MoNi6Zn [P4/mmm] by DFT (PBEsol) -> computed band gap 0.0 eV
CrTa₄ [R3̄m] by r2SCAN meta-GGA -> computed band gap 0.0 eV